crystal; symmetry; theory; remark; magnetic moment [μB per atom]
monoclinic YGa3N4; #8; r2SCAN; -; 0.0
monoclinic Li2AgF4; #15; r2SCAN; -; 0.0
monoclinic potassium trifluorochromate(II); -; r2SCAN+U; -; 0.0
rhombohedral Hf6O; #148; r2SCAN; -; 0.0
monoclinic dipotassium trimolybdate; #15; r2SCAN+U; -; 0.0
orthorhombic La5Sn2Sb2; #64; r2SCAN+rVV10; -; 0.0
orthorhombic MgAs2; #33; r2SCAN; -; 0.0
cubic La3ScO6; #206; r2SCAN; -; 0.0
In2GeSe; I-42d; r2SCAN; -; 0.0
tetragonal YAg4Al2; #139; r2SCAN; -; 0.0
tetragonal NiZnAl4; #141; r2SCAN; -; 0.0
CeY4S7; Cm; r2SCAN; the magnetic order is undecided; 0.0
TaO; Pm-3m; PBEsol; -; 0.0
rhombohedral Cd3In2S6; #146; r2SCAN+rVV10; -; 0.0
tetragonal LiAl3P2Se2; #115; r2SCAN; -; 0.0
monoclinic SrBiO3; #14; HSE06; -; 0.0
cubic ordered KCd0.5Zn0.5F3; #225; r2SCAN; -; 0.0
tetragonal tungsten bronze Sr3Nb5O15; -; r2SCAN; -; 0.0
orthorhombic Sr2GdCu3O7; #47; r2SCAN; -; 0.0
hexagonal Mn2ZnC; #194; r2SCAN; the magnetic order is undecided; 0.0
tetragonal Mg3WN4; #139; r2SCAN; -; 0.0
orthorhombic potassium sulfocyanide; -; r2SCAN; -; 0.0
cubic Cs2Pb2O3; #199; r2SCAN+rVV10; -; 0.0
Hf2TiC2; C2/m; r2SCAN; -; 0.0
monoclinic lanthanum(III) molybdate; #15; r2SCAN+U; -; 0.0
orthorhombic Ca2GaSbN4; #31; r2SCAN; -; 0.0
PbAlO(BO3); Pnma; r2SCANh; -; 0.0
tetragonal K5Sc3F14; #128; r2SCAN; -; 0.0
orthorhombic Cu2GeSeS2; #36; r2SCAN; -; 0.0
B3 calcium monosulfide; -; HSE06; -; 0.0
orthorhombic ScZnAl; #71; r2SCAN; the magnetic order is undecided; 0.0
monoclinic Hf3TiN; #12; r2SCAN; -; 0.0